Simulation summary

Compound, Symmetry, Theory, Remark, Result
Nb8Ti, I4/mmm, r2SCAN-L, -, density of states within about 0.2 eV of the Fermi level 1.586 states/eV per atom
In5Sn2, C2/m, GGA-PBEsol, -, volume 25.9 Å³/atom
CoNiV2As4, P-3m1, SevenNet-l3i5 (machine-learned potential), -, elastic constant C44 83.26 GPa; Poisson's ratio (Hill average) 0.359; longitudinal speed of sound in a polycrystal 5.555 km/s; transverse speed of sound in a polycrystal 2.605 km/s; elastic Debye temperature 353.7 K
SrZrTeO6, P312, MACE-MPA-0 (machine-learned potential), without LO-TO splitting, top optical phonon 654 cm-1